Calculations on the reaction O-H* + Ru(EtCp)2 → O-Ru(EtCp)* + EtCpH (Ru(EtCp)2 = bis(ethylcyclopentadienyl)ruthenium) at a full inhibitor layer of (dimethylamino)trimethylsilane (bound by SiMe3(NMe2) + H* → SiC3H9* + C2H7N; 2.0 per nm²), less one molecule per cell, on β-Si3N4(0001) surface terminated with 6.0 OH nm⁻² and 6.0 NH nm⁻² (in-plane cell area 1.50 nm², pressure of the gas 10 Pa) with transition-state theory on rev-vdW-DF2//r²SCAN+rVV10 (remark: not checked against measurements; from a constrained structure, not a true saddle; the slab has a lower form; with estimated vibrations) yield a Arrhenius activation energy of the reaction from the adsorbed state (250 °C) of 1.17 eV, a log10 of the rate constant of the reaction from the adsorbed state in s⁻¹ (250 °C) of 1.9 and a log10 of the reaction probability per collision (250 °C) of -15.2.

With transition-state theory on optB88-vdW//r²SCAN+rVV10, we obtain for the reaction O-[C5H13O2Si]* + HfCp2Me2 → O-Hf(C5H5)2Me* + [C5H13O2Si]Me (HfCp2Me2 = bis(cyclopentadienyl)dimethylhafnium) at a full inhibitor layer of trimethoxy(propyl)silane (bound by Si(nPr)(OMe)3 + H* → SiC5H13O2* + CH4O; 2.8 per nm²) on a-SiO2 with an OH site density of 4.1 sites/nm² (in-plane cell area 1.45 nm², pressure of the gas 10 Pa) (remark: not checked against measurements; from a constrained structure, not a true saddle; one patch of a glass that a learned potential made; the slab has a lower form; with estimated vibrations) a Arrhenius activation energy of the reaction from the adsorbed state (250 °C) of 3.26 eV, a log10 of the rate constant of the reaction from the adsorbed state in s⁻¹ (250 °C) of -19.4 and a log10 of the reaction probability per collision (250 °C) of -30.3.